First-principles data

## ordered LiMg<sub>0.5</sub>Zn<sub>0.5</sub>As (P-4m2)
LMBJ results
harmonic average of the effective mass of holes over crystal directions: 0.400 m₀

## SnInAg<sub>10</sub> (C2/m)
PBEsol results
ΔE<sub>f</sub>: -0.03 eV per atom

## WSi (P2<sub>1</sub>3)
PET-MAD-S 1.6 (machine-learned potential) results
volume per atom: 14.2 Å^3/atom

## CrB-type ScSi (Cmcm)
LDA results
D(E) averaged from about 0.4 eV below to about 0.4 eV above E<sub>F</sub>: 0.548 states/eV per atom

## NiLiCsF<sub>6</sub> (P312), in the unit cell of CsLiPdF<sub>6</sub>
HSE06 results
remark: without LO-TO splitting
top zone-centre optical mode: 657 cm⁻¹

## Mo<sub>2</sub>ScB<sub>6</sub> (P6/mmm)
PBEsol results
D(E) averaged from about 0.2 eV below to about 0.2 eV above E<sub>F</sub>: 0.412 states/eV per atom
arithmetic mean of the Voigt and Reuss shear moduli: 195.8 GPa
polycrystalline Young's modulus (Hill): 477.4 GPa
single-crystal elastic constant C11: 589.8 GPa
single-crystal elastic constant C12: 108.2 GPa
single-crystal elastic constant C13: 203.2 GPa

## Cu<sub>3</sub>Ti<sub>2</sub>Hf (P-3m1)
PET-OMat-S (machine-learned potential) results
remark: without LO-TO splitting
top zone-centre optical mode: 219 cm⁻¹

## Al<sub>3</sub>Sr<sub>2</sub>Ge (R-3m)
PBEsol results
volume per atom: 22.3 Å^3/atom